Computed values

[LDA] MgPb2SSe2 [P-3m1, no. 164] (remark: doubtful: the gap is so narrow that the bands may be inverted): hole conductivity effective mass (directional harmonic mean) = 0.135 m0
[r2SCAN] tetragonal AIS, (110) biaxial strain, ε = -1%: hole conductivity effective mass (directional harmonic mean) = 0.363 m0, total energy per atom referenced to zero strain = 1.233 meV atom⁻¹, mean in-plane stress (negative in compression) = -0.800 GPa